Simulation summary

- W_Ta defect 0.8 Å beneath the Si-terminated (10-12) surface of TaSi2: rev-vdW-DF2 nearest W–Ta separation 3.11 angstrom